Simulation summary

r2SCAN with HSE06 band edges run on monoclinic SrMgP3O2N5 (P2_1/c), Mg antisite on the Sr site, under the most favorable growth conditions for the defect finished: E_f(q = 0, E_F = E_VBM) = 1.08 eV, E_f(q = -1, E_F = E_VBM) = 6.11 eV, E_f(q = -2, E_F = E_VBM) = 11.88 eV
r2SCAN with HSE06 band edges run on AlTaO4 (I41md), interstitial O (remark: further charges may be stable) finished: ε(0/2-) − E_v = 2.25 eV, E_c − ε(0/2-) = 2.02 eV
r2SCAN with HSE06 band edges run on tetragonal Li2GeF6 (P4_2/mnm), vacancy on the F sublattice, Wyckoff 4f, x = 0.28, y = 0.28, z = 0, most favourable chemical potentials for this defect finished: E_f(q = +1, E_F = E_VBM) = -3.75 eV, E_f(q = 0, E_F = E_VBM) = 1.84 eV, E_f(q = -1, E_F = E_VBM) = 7.88 eV
r2SCAN with HSE06 band edges run on monoclinic Mg6SeS5 (C2/m), H interstitial defect finished: no. of unpaired electrons for defect charge +1 = 0.00, no. of unpaired electrons for defect charge 0 = 1, no. of unpaired electrons for defect charge -1 = 0.00
r²SCAN run on InAlN2 (Pmc21), self-trapped hole (remark: no self-trapped carrier was found) finished: energy gain upon self-trapping = 0.00 eV
DD-RSH-CAM run on monoclinic CdSO4·H2O (P2_1/c), vacancy on the O sublattice, 4e Wyckoff site, (x, y, z) = (0.28, 0.1, 0.23) (remark: further charges may be stable) finished: ε(2+/0) − E_v = 4.36 eV, E_c − ε(2+/0) = 3.96 eV
r²SCAN run on orthorhombic Cu3Sn (Cmcm), (130) slab, top layer a half layer of Cu, then a half layer of Sn, Cu, Cu, CuSn, 2 Cu, Cu, Cu, 2 Cu, 2 Sn, 2 Cu, Cu, Cu, 2 Cu, CuSn, Cu, Cu, 2 Sn, 2 Cu and Cu finished: workfunction = 4.51 eV
r2SCAN+rVV10 with HSE06 band edges run on Na2PbI4 (Cmmm), Li on Pb's site (remark: further charges may be stable) finished: acceptor ionization energy (0/1-) = 0.69 eV, E_c − ε(0/1-) = 2.87 eV
r2SCAN with HSE06 band edges run on clinopyroxene CaZnGe2O6 (C2/c), vacancy on the Zn sublattice, under the most favorable growth conditions for the defect finished: E_f(q = +2, E_F = E_VBM) = 2.75 eV, E_f(q = +1, E_F = E_VBM) = 3.77 eV, E_f(q = -1, E_F = E_VBM) = 6.20 eV, E_f(q = -2, E_F = E_VBM) = 7.87 eV
HSE06 run on triclinic BiHP4O12 (P-1), (001) slab, top layer O, then O and PO, from the bulk band edges finished: electron affinity (EA) = 3.22 eV
HSE06 run on zinc-blende Si0.5Ge0.5, pair made of a H interstitial defect and a vacancy on the Ge sublattice, compositionally ordered alloy (remark: v_Ge–H_i(-2) can rearrange into a lower defect; shallow levels aren't counted) finished: min. stable charge state = -2 e
r2SCAN+rVV10 run on orthorhombic RbB5O6(OH)4·2H2O (Aea2) finished: exfoliation energy per unit area = 30.3 meV/Å^2, energy cost per atom of exfoliating a layer = 59 meV/atom, interlayer binding energy without relaxation of the isolated layer = 38.2 meV/Å^2, single-layer ionisation potential = 6.93 eV, electron affinity of an isolated layer = 0.97 eV
r2SCAN with HSE06 band edges run on cubic Y2O3 (Ia-3), Na on Y's site, site 8a at 0 0 0, in the growth that favours it most (remark: further charges may be stable) finished: E_f(q = 0, E_F = E_VBM) = 4.17 eV, E_f(q = -1, E_F = E_VBM) = 4.56 eV, E_f(q = -2, E_F = E_VBM) = 6.07 eV
HSE06 run on monoclinic TiGe2O6 (C2/c), vanadium-on-Ti substitution (remark: further charges may be stable) finished: ε(1+/0) − E_v = 2.16 eV, donor ionization energy (1+/0) = 2.96 eV, acceptor ionization energy (0/1-) = 3.28 eV, E_c − ε(0/1-) = 1.84 eV
r²SCAN run on tetragonal NdCu4Al8 (I4/mmm), (101) slab, top layer Al, then Cu2Al2 finished: workfunction = 4.33 eV
r2SCAN+rVV10 run on antiperovskite Sr3SnO, (111) slab, top layer Sr3Sn, then O and, on the other side, top layer O, then Sr3Sn finished: averaged surface energy E_surf = 1.19 J m-2, half the trace of the mean surface stress tensor (tensile positive) = -0.3 N/m
r2SCAN with HSE06 band edges run on orthorhombic BeSnAsP (I2_12_12_1), vacancy on the Be sublattice, under the most favorable growth conditions for the defect finished: defect formation energy at mid-gap = 1.92 eV
r²SCAN run on monoclinic ScHf2Zr3N6 (C2/m), (001) slab, top layer a half layer of Zr, then 3 N finished: outward displacement of the outermost Zr atoms relative to the slab centre = -0.22 Å
r2SCAN+rVV10 run on hexagonal CdS (P6_3mc), (11-20) slab, top layer CdS, then CdS finished: outward displacement of the outermost Cd atoms relative to the slab centre = -0.45 Å, outward displacement of the outermost S atoms relative to the slab centre = 0.16 Å
r²SCAN run on hexagonal Ni2Si3 (P6_3/mmc), (10-10) slab, top layer a half layer of Si, then NiSi finished: surface energy γ = 1.60 J m-2
HSE06 run on BN0.969P0.031 (F-43m), random alloy finished: energy gap E_g from the VBM to the CB valley at k ≈ (0.83, 0, 0) = 5.57 eV
r2SCAN with HSE06 band edges run on orthorhombic LaGaO3 (Pnma), La self-interstitial, under the most favorable growth conditions for the defect (remark: further charges may be stable) finished: defect formation energy at mid-gap = 8.38 eV
r2SCAN with HSE06 band edges run on trirutile Bi2MgO6, N-on-O substitution, Wyckoff 4f, x = 0.3, y = 0.3, z = 0, chemical potentials from the competing phases the host would decompose into finished: defect formation energy at mid-gap = 4.84 eV
HSE06 run on cubic Rb2KBiF6 (Fm-3m), (100) slab, top layer KBiF4, then F, from the bulk band edges finished: electron affinity (EA) = -1.16 eV
r2SCAN with HSE06 band edges run on monoclinic GeTa2O6 (Cc), F-on-O substitution, 4a position with (x, y, z) = (0.42, 0.42, 0.08) (remark: further charges may be stable) finished: E_ZPL (hole capture, initial charge 0) = 2.85 eV, Franck-Condon shift d_FC for capture of a hole by a center of charge 0 = 0.63 eV, average phonon energy for hole capture in charge state 0 = 87 meV, lower bound on the HR factor for hole capture at charge 0 = 7.3, classical activation energy for non-radiative capture of a hole by the defect with charge 0 = 1.93 eV, PL peak position for radiative hole capture by the 0 charge state = 2.21 eV
r2SCAN+rVV10 run on monoclinic Tl2Au2P2Se6 (C2/m), (110) slab, top layer Se, then Tl, from the bulk band edges finished: electron affinity (EA) = 4.19 eV
HSE06 run on hexagonal La2O3, Y-on-La substitution (remark: a level of Y_La(-1) may be missing; shallow levels aren't counted) finished: min. stable charge state = -1 e
PBE0 run on sapphire (Al2O3), pair made of an Y-on-Al substitution and a C-on-Al substitution (remark: C_Al–Y_Al(-3) can rearrange into a lower defect; C_Al–Y_Al(-3) is lower with its parts further apart; C_Al–Y_Al(-3) has rearranged away from the named sites; C_Al–Y_Al(-4) has rearranged away from the named sites; the host may rearrange around C_Al–Y_Al(-4)) finished: ε(3-/4-) − E_v = 6.61 eV
r²SCAN run on wurtzite ZnO, pair made of a S-on-O substitution and a Ga-on-Zn substitution finished: E_bind for Ga_Zn (q = +1) + S_O (q = 0) -> (Ga_Zn–S_O) (q = +1) (isolated defects minus complex) = -0.19 eV
r²SCAN run on bulk 2H-MoS2, Br_i diffusion, -1 charge state (remark: r2SCAN's barrier changed by -0.31 eV from the smaller supercell to the larger, so it may not be converged in the cell's size) finished: barrier to migration along the (0 0 1) plane = 1.01 eV
r²SCAN run on CaZn2In (Pmma), (100) surface, ending in half a plane of Zn over CaZnIn finished: surface energy γ = 0.87 J m-2
r2SCAN+rVV10 run on rhombohedral Ag3F4 (R-3m) finished: total magnetic moment per atom = 0.14 μB per atom